| compound | space group | functional | remark | energy of formation [eV/atom] |
|---|---|---|---|---|
| Li5CoSeO2 | P4/mmm | GGA-PBEsol | - | -1.37 |
| In2SeS | P2/m | PET-MAD-S 1.6 (machine-learned potential) | doubtful: it relaxed to a cell whose proportions differ from the given one's by over 8% | -0.68 |